DFT results

With r²SCAN + T-matrix, we obtain for selenium incorporated on the carbon sublattice in zinc blende silicon carbide (in the q = +2 charge state) (remark: not checked against measurements; the defect's scattering is probably a little low; a weak resonance can come from the cell's size) a resonant phonon-scattering frequency of 5.3 THz.